Q: What does HSE06 give for In_Sn in Ba3Sn2 (#96)?
A: The transition level ε(+/0) measured from the VBM is 0.19 eV, the transition level ε(+/0) measured down from the CBM is 0.57 eV, the transition level ε(0/-) measured from the VBM is 0.35 eV and the transition level ε(0/-) measured down from the CBM is 0.40 eV.

Q: What does r2SCAN with HSE06 band edges give for F_O in SrGa2Ge2O8 (#14) (site 4e at 0.42 0.2 0.58)?
A: The unpaired-spin count for q = +1 is 0.00, the unpaired-spin count for q = 0 is 1 and the unpaired-spin count for q = -1 is 0.00.

Task: estimate the HSE06 result for C on Si's site next to interstitial Cl in diamond cubic Si (Fd-3m) (remark: the host may rearrange around C_Si–Cl_i(0)).
Answer: E_bind (> 0 is attractive) for C_Si^0 + Cl_i^0 -> (C_Si-Cl_i)^0 0.53 eV

Task: estimate the r2SCAN+rVV10 result for a (110)-oriented surface of La4SiAs2 (#122) (Si termination above LaAs).
Answer: E_vac − EF 3.52 eV

Q: What does r2SCAN+rVV10 with HSE06 band edges give for As on Ge's site in Ge3TeSe2 (P3m1) (site 1b at 1/3 2/3 0.32) (remark: further charges may be stable)?
A: The transition level ε(+/-) measured from the VBM is 0.65 eV and the transition level ε(+/-) measured down from the CBM is 0.05 eV.

Q: What does r2SCAN+rVV10 give for a (100)-oriented surface of C2H4CuN8O2 (#2) (H termination above 2 N)?
A: The direction-averaged surface stress (tensile positive) is 0.1 N/m.

Q: What does HSE06 give for a (010)-oriented surface of La2MnGaO6 (#14) (2 O termination above La, from the bulk band edges)?
A: The electron affinity is 3.09 eV.

Q: What does r²SCAN give for a (101)-oriented surface of Mn7Pd9 (#139) (half a layer of Mn2Pd2 termination above 2 Pd)?
A: The E_vac − EF is 3.99 eV.